Calculated properties

crystal & system & theory & remark & Arrhenius activation energy of the reaction from the adsorbed state (250 °C) [eV] & log10 of the rate constant of the reaction from the adsorbed state in s⁻¹ (250 °C) \\
\hline
amorphous Al2O3 with 7.2 OH per nm² & reaction O-H* + Hf(MeCp)2Me2 → O-Hf(MeCp)2Me* + CH4 (Hf(MeCp)2Me2 = dimethylbis(methylcyclopentadienyl)hafnium), 2.22 nm² cell, gas at 10 Pa & transition-state theory on ωB97M-V//r2SCAN+rVV10 & r2SCAN+rVV10 missed its lab check on sticking probabilities; includes a surface proton's move; one patch of a glass that a learned potential made; the slab has a lower form & 0.35 & 7.7 \\